Simulation summary

| Formula | Theory | Shortest bond between an Ta atom of the adsorbate and an Ta atom of the surface [Å] | Smallest bond length between Ta of the adsorbate and Al of the surface [Å] | Smallest bond length between C of the adsorbate and Al of the surface [Å] | Smallest bond length between Cl of the adsorbate and Al of the surface [Å] | Longest Ta–C bond in the adsorbed species [Å] | d_C–C of the adsorbed species [Å] |
|---|---|---|---|---|---|---|---|
| Ta(C2H5)(CH3)3Cl/Al3Ta(110) (Al-terminated) | rev-vdW-DF2 | 2.75 | 2.82 | 2.11 | 2.38 | 2.58 | 1.54 |